DFT results

crystal	symmetry	case	method	remark	result
the gas-phase dissociative electron attachment e⁻ + Ru(allyl)Br(CO)3 → Ru(allyl)(CO)3 + Br⁻	-	-	PBE0-D3(BJ)//ωB97X-D3(BJ)	not checked against measurements	0 K thermochemical threshold energy -0.31 eV
titanium-doped HfO$_2$, orthorhombic, space group Pbcn (No. 60), 6.25% cation-site doping	-	clamped to the polar phase's (001) plane at -1% biaxial strain, in its own lowest orientation, one quasi-random Hf30Ti2O64 cell	HSE06 on r²SCAN+rVV10 geometries	not checked against measurements	calculated band gap E$_g$ (counting any defect levels) 5.24 eV
La2Ni5C3	P4/mbm	r2SCAN structure	LAK + Boltzmann transport with a constant relaxation time	the same calculation in r2SCAN missed its lab check on Hall coefficients for a constant mean free path	initial slope dρ_H/dB of the ordinary Hall resistivity for B ∥ a at 295 K (negative if electron-like) 73.6 ×10⁻¹⁰ m³/C; weak-field ordinary Hall constant at 295 K for a c-axis field (positive if hole-like) 102 ×10⁻¹⁰ m³/C; ordinary R$_H$ at 295 K (low-field limit, directional average, negative if electron-like) 83.0 ×10⁻¹⁰ m³/C
gas-phase reaction e + SnHI$_2$ → SnI$_2$⁺ + H + 2e with rearrangement of the fragment ion	-	-	PBE0-D3(BJ)//ωB97X-D3(BJ)	not checked against measurements	0 K thermochemical threshold energy 9.82 eV
gas-phase reaction TiCl3(NEtMe) → TiHCl3 + MeN=CHMe	-	-	ωB97M(2)//PBE0-D3(BJ)	not checked against measurements; the saddle lies below the separated products	one-step enthalpic barrier at 298 K 208.6 kJ/mol
gas-phase dissociation Fe(iPr-amd) → Fe + iPr-amd	-	iPr-amd: N,N'-diisopropylacetamidinato	ωB97M-V//ωB97X-D3(BJ)	not checked against measurements; a ground state's spin is unsure	energy required to break the bond at T = 0 K 2.63 eV
amorphous InGaZnO_x (In/Ga/Zn molar ratio 4/2/3)	-	O atom (bonded to 2 In and 1 Zn; 3.88 Å from the defect) at an O vacancy holding one H (charge -1; as H on metal; the missing O was bonded to 1 In, 1 Ga and 2 Zn; nearest metals Ga at 1.7 Å, Zn at 2.1 Å, In at 2.5 Å, Zn at 2.9 Å and Zn at 3.5 Å)	LAK on r²SCAN geometries	such values missed their lab check; a learned potential made the glass; it may ionize in a larger cell; metals trap two of the electrons, and in HSE06 such forms are almost never as stable as charge +1	¹⁷O quadrupole coupling constant (C_Q) 4.61 MHz
HF on unterminated Ge(111)-(2×2) adatom/rest-atom surface	-	coverage 0.60 per nm², intact	ωB97M-V//r²SCAN+rVV10	the same calculation in r2SCAN+rVV10 missed its lab check	adsorption energy E$_{ads}$ (negative = exothermic) -0.29 eV
N$_2$ on θ-TaN(0001), clean Ta-terminated slab	-	coverage 1.12 per nm², intact	vdW-DF2	the surface is metastable, as it has a lower form	shortest adsorbate–surface N–Ta distance 2.12 Å
cubic BAs	-	Cu dopant on a B site, charge -2, no free-carrier scattering, 1e20 defects/cm³	HSE06 (partly with r²SCAN force constants) + T-matrix and Boltzmann transport	the same calculation in r2SCAN missed its lab check on dopants that give free carriers	reduction in lattice thermal conductivity at 300 K 91 %; additional thermal resistivity at 300 K 6.0 m K/kW
β-Ga$_2$O$_3$	-	Zr substituting for Ga (Zr$_{\mathrm{Ga}}$), octahedral Ga site, charge +1	r²SCAN	-	Zr off-site displacement Δr 0.10 Å
free pair of neutral technetium atoms	-	lowest electronic state found, head-on collision, by centre-of-mass energy	scalar-relativistic ωB97M-V	not checked against measurements	turning-point distance for a collision energy of 1000 eV 0.679 Å; turning-point distance for a collision energy of 3000 eV 0.4812 Å
rutile SnO$_2$	-	Pt substituting for Sn (Pt$_{\mathrm{Sn}}$), neutral, averaged over directions	r²SCAN + T-matrix and Boltzmann transport	this method missed its lab check	critical defect concentration for a 10% drop in κ$_L$ at 300 K 8.5e+19 per cm³
InGaZnO$_4$ in a low-density amorphous state at 5.24 g/cm³	-	O atom (bonded to 1 In, 1 Ga and 1 Zn; 2.91 Å from the defect) at interstitial H (charge -1; as H on metal; nearest metals Ga at 1.6 Å, Zn at 1.7 Å, In at 3.3 Å, Ga at 3.4 Å and In at 3.4 Å)	LAK on r²SCAN geometries	such values missed their lab check; a learned potential made the glass; usually not the lowest form at this charge	¹⁷O quadrupole coupling constant (C_Q) 3.75 MHz
reaction Ru(EtCp)(dmpd)* → Ru(cyclo[C(CHCH3)CHCHCHCH])(dmpd)* + H* on Ru(0001) precovered with 1.3 (EtCp) per nm²	-	1.59 nm² cell, dmpd: 2,4-dimethylpentadienyl	harmonic transition-state theory on r²SCAN+rVV10//rev-vdW-DF2	the same calculation in rev-vdW-DF2 missed its lab check on clean surfaces' barriers; any barrier to entering the layer is left out; may be too fast, as any rise to the separated fragments isn't counted	common logarithm of the reaction probability per surface collision from the gas phase at 300 °C, layer blocking not included 0.0
the reaction NH3* → NH2* + H* on Mo(110) precovered with 8.0 O per nm²	-	1.12 nm² cell	RPBE//rev-vdW-DF2	any barrier to entering the layer is left out	transition-state energy relative to the gas-phase reactant 0.53 eV